Task: estimate the PBEsol result for HfSbY (#129).
Answer: incompressibility 93 GPa

Q: What does HSE06 give for Pt substituting for Pd in Sr2PdNiAs4 (Pm) (1 in 4)?
A: The density of electronic states g(E) within roughly 0.4 eV on either side of the Fermi level is 0.299 states/eV per atom.